Calculated properties

Task: estimate the vdW-DF3-opt2 result for MgCd2Be2Te5 (space group I-4m2).
Answer: formation energy -0.4 eV atom⁻¹

Task: estimate the rMS-RPBEl result for HfNbO6W (space group P312).
Answer: formation energy -2.2 eV atom⁻¹

Task: estimate the HSE06 result for Co3CrMo2Pt3Ta3 (space group P-1) (remark: doubtful: it relaxed to a cell whose proportions differ from the given one's by over 8%).
Answer: formation energy -0.3 eV atom⁻¹

Q: What does BLYP give for AgCu3Nb2 (space group P-6m2) (remark: doubtful: it includes the strain energy of another functional's geometry)?
A: The formation energy is 0.1 eV atom⁻¹.

Q: What does r2SCAN give for Mg2STe4Zn3 (space group R3m)?
A: The formation energy is -0.8 eV atom⁻¹.

Q: What does HSE06 give for A15 Zr3Sn (space group Pm-3n)?
A: The formation energy is -0.4 eV atom⁻¹.

Q: What does OFR2 give for AsO4P (space group Cmcm)?
A: The formation energy is -1.6 eV atom⁻¹.

Task: estimate the MACE-MPA-0 (machine-learned potential) result for N6NbRu2Zr3 (space group P3m1).
Answer: formation energy -0.9 eV atom⁻¹